First-principles data

HSE06 run on BaLuAuSe3 (space group No. 63) finished: calculated VBM–CBM gap = 2.00 eV
r²SCAN run on Pd4Al3Ge (space group No. 146) finished: ΔH_f = -0.78 eV atom⁻¹
r²SCAN+rVV10 run on ZnSbSe2S (space group No. 164) finished: crystallographic density D_x = 5.16 g/cm^3, atomization energy per atom = 3.02 eV atom⁻¹, electronic density of states at the Fermi level N(E_F) = 0.292 per eV per atom
r²SCAN run on NaCa3CoO6 (space group No. 15) finished: ΔH_f = -2.29 eV atom⁻¹